DFT results

crystal; system; method; remark; C_Q(¹⁷O) [MHz]
melt-quenched amorphous InGaZnO4 (quench rate 270 K/ps); O atom (bonded to 3 In and 1 Ga at 1.87 to 2.20 Å), defect-free, quenched sample 4; r2SCAN with semicore states; "such values missed their lab check; a learned potential made the glass"; -1.64